Calculated properties

compound, symmetry, theory, result
NpPuO₅, "C2/c, monoclinic", r2SCAN meta-GGA, magnitude of the Np spin magnetic moment with spin-orbit coupling 1.45 Bohr magnetons; magnitude of the Pu spin magnetic moment with spin-orbit coupling 2.51 Bohr magnetons; net spin moment with SOC 4.70 μB per formula unit
RuPd7Pt4, P-3m1, r2SCAN meta-GGA, magnitude of the Pt spin magnetic moment with spin-orbit coupling 0.10 Bohr magnetons; net spin moment with SOC 1.24 μB per formula unit
Hf₄CrZn₃, "P4/mmm, tetragonal", r2SCAN meta-GGA, magnitude of the Cr spin magnetic moment with spin-orbit coupling 1.93 Bohr magnetons; net spin moment with SOC 1.43 μB per formula unit
Sr₈Sn₂Si, "C2/m, monoclinic", r2SCAN meta-GGA, magnitude of the Sr spin magnetic moment with spin-orbit coupling 0.13 Bohr magnetons; net spin moment with SOC 3.89 μB per formula unit
CaBiCoO₅, "P2₁/c, monoclinic", r²SCAN+U, magnitude of the Co spin magnetic moment with spin-orbit coupling 2.85 Bohr magnetons
Cs₃Pu₄Cl₁₂, "Im3̄, cubic", r²SCAN+U, magnitude of the Pu spin magnetic moment with spin-orbit coupling 5.16 Bohr magnetons; net spin moment with SOC 22.45 μB per formula unit
Nb₂Te₃Se, "P6̄m2, hexagonal", r²SCAN+rVV10, magnitude of the Nb spin magnetic moment with spin-orbit coupling 0.52 Bohr magnetons; net spin moment with SOC 1.52 μB per formula unit
CsBiVI₆, "P312, trigonal", r²SCAN+U+rVV10, magnitude of the V spin magnetic moment with spin-orbit coupling 2.69 Bohr magnetons; net spin moment with SOC 3.00 μB per formula unit
Pu₃F₈, "Pm3̄m, cubic", r²SCAN+U, magnitude of the Pu spin magnetic moment with spin-orbit coupling 4.60 Bohr magnetons; net spin moment with SOC 15.59 μB per formula unit
Ra₂MnUO₆, "Fm3̄m, cubic", r²SCAN+U, magnitude of the Mn spin magnetic moment with spin-orbit coupling 4.23 Bohr magnetons; magnitude of the U spin magnetic moment with spin-orbit coupling 0.17 Bohr magnetons; net spin moment with SOC 4.98 μB per formula unit
Hf3Mn3Ge2Si, P-62m, r2SCAN meta-GGA, magnitude of the Hf spin magnetic moment with spin-orbit coupling 0.27 Bohr magnetons; magnitude of the Mn spin magnetic moment with spin-orbit coupling 3.19 Bohr magnetons; net spin moment with SOC 8.14 μB per formula unit
RaV₁₂S₁₆, "Cm, monoclinic", r2SCAN meta-GGA, magnitude of the V spin magnetic moment with spin-orbit coupling 1.81 Bohr magnetons
TiVW, "P4/nmm, tetragonal", r2SCAN meta-GGA, magnitude of the Ti spin magnetic moment with spin-orbit coupling 0.45 Bohr magnetons; magnitude of the V spin magnetic moment with spin-orbit coupling 0.16 Bohr magnetons
NpP, Fm-3m, r2SCAN meta-GGA, magnitude of the Np spin magnetic moment with spin-orbit coupling 3.33 Bohr magnetons; net spin moment with SOC 3.68 μB per formula unit
K₄PtAs₂, "R3̄m, rhombohedral", r²SCAN+rVV10, magnitude of the Pt spin magnetic moment with spin-orbit coupling 0.47 Bohr magnetons; magnitude of the As spin magnetic moment with spin-orbit coupling 0.18 Bohr magnetons
Ag3RuI2Cl6, C2/m, r²SCAN+rVV10, magnitude of the Ru spin magnetic moment with spin-orbit coupling 1.19 Bohr magnetons